formula, space group, case, theory, remark, result
Ba4PIBr4, #8, -, DFT-r2SCAN, -, enthalpy of formation -2.26 eV per atom
Au2AgIn, #123, -, r2SCAN+D3(BJ), -, volume per atom 18.4 Å^3/atom
CaPdCuGa2, #119, -, DFT-HSE06, doubtful: it includes the strain energy of another functional's geometry, enthalpy of formation -0.55 eV per atom
W4Nb3Mo, #8, -0.75% biaxial strain in the (001) plane, PET-MAD-S 1.6 (machine-learned potential), -, volume per atom 16.5 Å^3/atom